[r²SCAN+U+rVV10] K₂VBr₄Cl₂ (No. 12): average Bader charge of K = 0.87 e, average Bader charge of V = 1.83 e, average Bader charge of Br = -0.60 e, average Bader charge of Cl = -0.58 e
[r²SCAN] RbNaTa₂O₆ (No. 123): average Bader charge of Rb = 0.82 e, average Bader charge of Na = 0.91 e, average Bader charge of Ta = 3.04 e, average Bader charge of O = -1.30 e